Simulation summary

[r2SCAN+rVV10 with HSE06 band edges] Mo0.25W0.75S2 on HfS2: CBO (top layer − the bottom layer) = 0.933 eV
[r2SCAN+rVV10] Pca21 HfO2(210) on I41/amd Mo2N(101), which rearranged (remark: an idealized interface; this method failed its lab check): clamped-ion inverse interface capacitance = 0.0 m²/F, added EOT (electronic response only) = 0.0 Å